First-principles data

At the r2SCAN+rVV10 level, Tl2HfSnTe4 (P2/m, No. 10) shows a density of states at the Fermi level with spin-orbit coupling of 0.02 per eV per atom. At the r2SCAN+rVV10 level, C10H12N2NiO6S2 (P-1, No. 2) shows an electric field gradient Vzz at N of -6.96 ×10²¹ V/m², an asymmetry parameter η of the N EFG tensor of 0.20, a magnitude of the N quadrupole coupling constant of 3.44 MHz, a maximum nitrogen nuclear quadrupole resonance (NQR) frequency of 2.75 MHz, an electric field gradient Vzz at Ni of -5.81 ×10²¹ V/m² and an asymmetry parameter η of the Ni EFG tensor of 0.12. At the r2SCAN level, Cs4PdP2S8 (P-1, No. 2) shows a r2SCAN gap without SOC of 1.99 eV. According to r2SCAN+rVV10, C16H8F4N2 (C2/c, No. 15) has an average C Bader charge of 0.29 e, an average H Bader charge of 0.09 e, an average N Bader charge of -1.28 e and an average F Bader charge of -0.68 e. At the r2SCAN level, Sr2AlO4 (I4/mmm, No. 139) shows a DOS at the Fermi level of 0.32 per eV per atom. At the r2SCAN level, V2Re (I4/mmm) shows a shortest V–Re distance of 2.60 Å. According to r2SCAN, Mn2Ru5 (C2/c, No. 15) has a calculated band gap of 0.00 eV. At the r2SCAN level, MnRhAl2 (P4/mmm, No. 123) shows a plasma frequency of 5.12 eV, a Fermi velocity vF (rms) of 6.46 ×10⁵ m/s, a ρ0 × λ of 13.3 ×10⁻¹⁶ Ω m², a minimum plasma frequency of 4.43 eV, a plasma frequency along the direction where it is highest of 6.28 eV and a ρ0λ along the best axis of 9.48 ×10⁻¹⁶ Ω m². According to r2SCAN+rVV10, C5H12Br3Cu2N (P-1) has a N 2p orbital occupancy per atom of 3.1, a normalized first moment of the occupied N 2p projected density of states about the VBM of -8.81 eV, a H 1s orbital occupancy per atom of 0.6, a normalized first moment of the occupied H 1s projected density of states about the VBM of -6.32 eV, a Cu 3d orbital occupancy per atom of 9.9 and a normalized first moment of the occupied Cu 3d projected density of states about the VBM of -1.02 eV. At the r2SCAN+U level, NpPu2F11 (Ibam, No. 72) shows an average Np Bader charge of 2.91 e, an average Pu Bader charge of 2.65 e and an average F Bader charge of -0.75 e. According to r2SCAN, KY(CN2)2 (Pbcn) has an electric field gradient Vzz at C of -4.06 ×10²¹ V/m² and an asymmetry parameter η of the C EFG tensor of 0.04. According to r2SCAN+rVV10, Ag3OsI2Br6 (C2/m, No. 12) has a volume per atom of 28.2 Å^3/atom. At the r2SCAN+U level, Ba2FeO3F (P4/nmm, No. 129) shows a magnetic moment per atom of 0.00 μB per atom. At the r2SCAN level, strontium tantalum oxynitride (SrTaO2N) (Pmc2_1, No. 26) shows a mh* along c of 0.36 m_e and a m*h,b of 1.3 m_e. According to r2SCAN+rVV10, Ba3Au4As4 (C2/m, No. 12) has a volume per atom of 25.3 Å^3/atom. At the r2SCAN shifted to the HSE06 gap level, Ce3CuSnS7 (P6_3, No. 173) shows an ordinary index no at 589 nm (E ⊥ c) of 2.55 and an index of refraction for c-polarized light (589 nm) of 2.48. At the r2SCAN level, CaLaNi2Al4 (Amm2, No. 38) shows an enthalpy of formation of -0.55 eV atom⁻¹. According to r2SCAN, PuGa (Immm, No. 71) has an interband ε2 at 0.5 eV of 63, an interband ε2 at 0.75 eV of 50, an interband ε2 at 1 eV of 43, an interband ε2 at 1.25 eV of 34, an interband ε2 at 1.5 eV of 29 and an interband ε2 at 2 eV of 24. According to r2SCAN, Y8IrGa2 (C2/m, No. 12) has an enthalpy of formation of -0.44 eV atom⁻¹. At the r2SCAN level, La2Ag2O2SeS (P4mm, No. 99) shows a me* (∥ ab) of 0.34 m_e and an effective electron mass in the c direction of 0.42 m_e. At the r2SCAN level, MnScCr2Se6 (R3) shows an electric field gradient Vzz at Mn of 0.11 ×10²¹ V/m², an asymmetry parameter η of the Mn EFG tensor of 0.00, a magnitude of the Mn quadrupole coupling constant of 0.905 MHz, a maximum manganese nuclear quadrupole resonance (NQR) frequency of 0.272 MHz, an electric field gradient Vzz at Sc of 0.07 ×10²¹ V/m² and an asymmetry parameter η of the Sc EFG tensor of 0.00. At the r2SCAN level, CaLaAg4 (F-43m) shows a lightness (L*) of 83, an a* value of -5, a color parameter b* of 21 and a C* value in CIELAB color space of 22. At the r2SCAN level, LaMgSn (Pnma, No. 62) shows a La 5d partial density of states at the Fermi level per eV per La atom of 0.88, a La 4f partial density of states at the Fermi level per eV per La atom of 0.055, a Sn 5s partial density of states at the Fermi level per eV per Sn atom of 0.012 and a Sn 5p partial density of states at the Fermi level per eV per Sn atom of 0.14. According to r2SCAN, KNb3O6(SeO3)2 (Pbcm, No. 57) has a calculated band gap of 2.86 eV. At the r2SCAN level, MgPtO3 (R3c) shows a volume per atom of 10.5 Å^3/atom. At the r2SCAN+rVV10 level, LaMg2Sb2 (P-3m1, No. 164) shows a calculated E_gap with SO coupling of 0.00 eV. According to r2SCAN+rVV10, Sb2SeS2 (R-3m, No. 166) has a stiffness coefficient c11 of 93.8 GPa, a stiffness coefficient c12 of 31.8 GPa, a stiffness coefficient c13 of 18.5 GPa, a stiffness coefficient c33 of 37.3 GPa, a stiffness coefficient c44 of 18.1 GPa and a stiffness coefficient c14 of -8.3 GPa. According to r2SCAN, LaSn5 (Immm, No. 71) has a Sn 5p orbital occupancy per atom of 2.5 and a normalized first moment of the occupied Sn 5p projected density of states about EF of -2.93 eV. At the r2SCAN level, Hf6NbBi2 (P-62m, No. 189) shows a real dielectric function ε1(633 nm) of 2.8 and an imaginary dielectric function ε2(633 nm) of 26. According to r2SCAN, LaSc2In2 (P4/mbm) has a lightness (L*) of 77, an a* value of 4, a color parameter b* of 1 and a C* value in CIELAB color space of 4. According to HSE06, Ca2Co2GeC (Immm, No. 71) has a calculated band gap of 0.00 eV. At the r2SCAN level, CaYPd4Ga2 (P-6m2, No. 187) shows a real dielectric function ε1(633 nm) of -5.1 and an imaginary dielectric function ε2(633 nm) of 8.4.